compound & space group & system & functional & result \\
\hline
Hf2TiNb4N7 & Imm2 & +1.12% shear strain between [100] and [001] & MS2 & electronic density of states near the Fermi level (within about 0.4 eV) 0.405 states/eV per atom \\
intermetallic RuCoSn$_{8}$ & I$\bar{4}$c2, tetragonal & - & rev-vdW-DF2 & electronic density of states near the Fermi level (within about 0.4 eV) 0.449 states/eV per atom \\
SnGe2Sb2Se6 & R3m & - & rev-vdW-DF2 & electronic density of states near the Fermi level (within about 0.4 eV) 0.209 states/eV per atom \\
molybdenum monophosphide (MoP) & P6$_{3}$/mmc, hexagonal & under an applied pressure of 10 GPa & LDA & electronic density of states near the Fermi level (within about 0.4 eV) 0.395 states/eV per atom \\
Co2PtPd & P4mm & - & r2SCAN+rVV10 & electronic density of states near the Fermi level (within about 0.4 eV) 0.875 states/eV per atom; degree of spin polarisation around E$_{F}$ -67.95 %; max. atomic spin moment m$_{s}$ 2.221 Bohr magnetons \\
HfZr$_{2}$Ti$_{3}$N$_{6}$ (hafnium zirconium titanium nitride) & Cm, monoclinic & biaxially strained by -1.5% in the (001) plane & r2SCAN & electronic density of states near the Fermi level (within about 0.4 eV) 0.350 states/eV per atom; strain energy E$_{s}$ 9.554 meV/atom; direction-averaged in-plane stress σ$_{ip}$ (positive for tension) -9.556 GPa \\
Ge$_{2}$IrRu$_{7}$Si$_{6}$ & Pm, monoclinic & - & r2SCAN & electronic density of states near the Fermi level (within about 0.4 eV) 0.528 states/eV per atom \\
TaNbCN & P-6 & -1% uniaxial strain along [0001] & r2SCAN & electronic density of states near the Fermi level (within about 0.4 eV) 0.346 states/eV per atom \\